DFT-r2SCAN predicts that rhombohedral YAgO$_{2}$ (space group R$\bar{3}$m, No. 166) has a D$_{calc}$ of 6.67 g/cm^3, a ΔE vs. competing phases of 136 meV per atom and a crystal binding energy relative to isolated atoms of 5.51 eV per atom.
DFT-HSE06 predicts that cubic BaPt (space group Fm$\bar{3}$m, No. 225) (remark: without LO-TO splitting) has a highest optical phonon frequency at Γ of 69 cm^-1.
DFT-r2SCAN gives n = 2 Ruddlesden–Popper Sr$_{3}$Ti$_{2}$O$_{7}$ a shear elastic modulus of 93 GPa and an elastic modulus of 232 GPa.
HSE06, with r²SCAN's spin-orbit correction predicts that Ba3CaMg5Bi6 (space group P31m) (wavelength: 980, thickness: 1000, diameter: 20, bias: 1, gap: HSE06, bands: hse06) has a calculated band gap energy E$_{g}$ of the photodiode material of 0.61 eV.
r²SCAN+U predicts that monoclinic lithium nickel oxide (space group C2/m, No. 12) (temperature: 300) (remark: without scattering by spins) has a r2SCAN+U Boltzmann-transport lattice thermal conductivity κ$_{l}$ along the highest-κ direction at 300 K of 27.97 W/m·K, a κ$_{l}$,avg (300 K, isotopically pure, BTE, r²SCAN+U) of 16.03 W/m·K, a lattice thermal conductivity along the a axis at 300 K from the Boltzmann transport equation with r2SCAN+U of 13.07 W/m·K, a lattice thermal conductivity along the b axis at 300 K (BTE, r2SCAN+U) of 27.97 W/m·K and a r²SCAN+U Boltzmann transport lattice thermal conductivity κ$_{lat}$ along [001] at 300 K of 6.41 W/m·K.
isotropic Eliashberg theory in r²SCAN predicts that Cu6GeAs (space group Fm-3m) has a superconducting T$_{c}$ within the isotropic approximation to Eliashberg theory of 0.3 K.
DFT-HSE06 predicts that rhombohedral YAgTe$_{2}$ (space group R3m, No. 160) has a calculated minimum vertical gap between the valence and conduction bands of 2.47 eV, a D$_{calc}$ of 5.81 g/cm^3 and a ΔE vs. competing phases of -4 meV per atom. As measured, YAgTe2 (trigonal, CuScS2 type, P3m1) has a density of 6.6 g/cm³ (X-ray).
DFT-HSE06 predicts that tetragonal Zr$_{2}$(BO$_{4}$)(PO$_{4}$) (space group I$\bar{4}$m2, No. 119) has a calculated E$_{gap}$ of 5.17 eV.